Calculated properties

| Formula | Space group | Functional | Remark | Formation energy [eV atom⁻¹] | lab value |
|---|---|---|---|---|---|
| TaTiW₂ | Pmmm, no. 47 | DFT-r2SCAN | - | 0.00 | - |
| Pb₂SnZrO₆ | Fm3̄m, no. 225 | DFT-PBEsol | doubtful: it includes the strain energy of another functional's geometry | -2.00 | - |
| Bi₂RuAlO₆ | I4/m, no. 87 | MACE-MPA-0 (machine-learned potential) | - | -1.57 | - |
| HgZnSTe | R3m, no. 160 | PET-OMat-S (machine-learned potential) | - | -0.31 | - |
| AlB₃N₂As₂ | Pmm2, no. 25 | rev-vdW-DF2 | - | -0.04 | - |
| Hg₅S₃Se₂ | R3m, no. 160 | PET-MAD-S 1.6 (machine-learned potential) | - | -0.23 | - |
| Sn₃Ge₅ | Pm, no. 6 | PET-OMat-S (machine-learned potential) | - | 0.05 | - |
| Hf₃WO₈ | Pmmm, no. 47 | vdW-DF-cx | doubtful: it includes the strain energy of another functional's geometry | -3.25 | - |
| Mo₃ReS₅Se₃ | Pm, no. 6 | DFT-PBE | doubtful: it includes the strain energy of another functional's geometry | -0.63 | - |
| Zn₅SeTe₄ | C2/m, no. 12 | PET-OMAD-S (machine-learned potential) | - | -0.22 | - |
| AsB₃O₆ | C2, no. 5 | DFT-PBEsol | - | -2.17 | - |
| Sn₄S₇Se | R3m, no. 160 | revTPSS | doubtful: it includes the strain energy of another functional's geometry | -0.48 | - |
| γ-MoC | P-6m2 | PET-MAD-S 1.6 (machine-learned potential) | - | -0.20 | formation enthalpy -8.4 kJ/mol (simple hexagonal, 298 K) |
| Fe₂PtNi₅ | P4/mmm, no. 123 | DFT-PBEsol | - | -0.11 | - |
| LiTiCo₆C₂ | P4/mmm, no. 123 | DFT-PBE | doubtful: it includes the strain energy of another functional's geometry | -0.15 | - |
| Ge₅Si₉ | R3m, no. 160 | DFT-PBEsol | - | 0.01 | - |
| CSi₂ | Cm, no. 8 | DFT (LDA) | - | 0.24 | - |
| AuCu₄Al₅ | Cm, no. 8 | rev-vdW-DF2 | doubtful: it includes the strain energy of another functional's geometry | -0.24 | - |
| BaEuTi2O6 | P4/mmm | DFT-PBEsol | - | -3.26 | - |
| HfTi₃O₈ | C2/m, no. 12 | SCAN | doubtful: it includes the strain energy of another functional's geometry | -3.50 | - |
| cubic zirconium dioxide | Fm3̄m, no. 225 | r2SCAN+rVV10 | - | -3.76 | ZrO2 (phase not stated): formation enthalpy -1097.5 kJ/mol (298 K) |
| Ru3Cu | Pmm2 | PET-OMAD-S (machine-learned potential) | - | 0.24 | - |
| GeTi₂O₆ | C2, no. 5 | MS2 | - | -2.58 | - |
| Mg₂ZnSSe₂ | I4̄m2, no. 119 | MACE-MPA-0 (machine-learned potential) | - | -1.12 | - |